When a Pca2_1 ZrO$_{2}$ (011) slab in vacuum (8 cation layers) (slab at -1.5% equibiaxial strain, polar axis along [001], coverage of 1 OH⁻ (positive face) and 1 H⁺ (negative face) per 37 Å²) is calculated with PBEsol on r²SCAN+rVV10 geometries (remark: not checked against measurements; the bare film is only metastable), the reaction energy relative to the bare film per pair of charges added to the surfaces, with uptake of H$_{2}$O (negative if favorable) is -3.269 eV. We ran PBEsol on r²SCAN+rVV10 geometries on a Pca2_1 Hf$_{0.5}$Zr$_{0.5}$O$_{2}$ (101) slab in vacuum (4 cation layers) (polar c axis, alternating Hf/Zr planes, 1 × (F⁻ added to the positive face, O → F on the negative face) per 37 Å² surface cell) (remark: not checked against measurements; the bare film is only metastable) and found that its ΔE$_{rxn}$ per surface charge pair for bare slab + HF → modified slab + H$_{2}$O is -3.390 eV. When a vacuum-separated HfO$_{2}$ (001) slab containing 6 cation planes and constructed from the tetragonal structure (space group P42/nmc) (O exchanged for NH on both surfaces at 1 per 25 Å² each, indexed to lattice parameters 3.6, 3.6 and 5.2 Å) is calculated with r²SCAN on r²SCAN+rVV10 geometries (remark: not checked against measurements; the bare film is only metastable; it may have no barrier to the lower form; only metastable), the reaction energy ΔE per replacement of O with NH on the pristine film, consuming NH$_{3}$ and releasing H$_{2}$O (negative if favourable) is 1.028 eV.